Within HSE06, a single N-for-O substitution in an amorphous oxide with cation composition In:Ga:Zn = 3:1:1 (at an O site originally bonded to Ga at 2.00 Å, In at 2.19 Å, In at 2.32 Å, In at 2.34 Å) (remark: a learned potential made the glass; not checked against measurements, and a related check on crystals missed; one site in one model) is found to have a reaction energy of filling the O vacancy (negative if favourable) (from ½N2, charge 0 when empty and -1 when filled, Fermi level at the conduction band minimum) of -0.09 eV and a reaction energy of filling the O vacancy (negative if favourable) (from ½N2, charge +2 when empty and -1 when filled, Fermi level at the conduction band minimum) of 0.66 eV.

a single F-for-O substitution in an amorphous oxide with cation composition In:Ga:Zn = 1:1:4 (at an O site originally bonded to Ga at 1.84 Å, Ga at 1.88 Å, Zn at 2.02 Å, Zn at 2.25 Å) was studied in DD-PBE0 (remark: a learned potential made the glass; not checked against measurements; one site in one model; includes a lasting rearrangement of the glass), where its reaction energy of filling the O vacancy (negative if favourable) (from ½F2, charge 0 when empty and +1 when filled, Fermi level at the conduction band minimum) equals -4.09 eV and its reaction energy of filling the O vacancy (negative if favourable) (from ½F2, charge +2 when empty and +1 when filled, Fermi level at the conduction band minimum) equals -5.10 eV.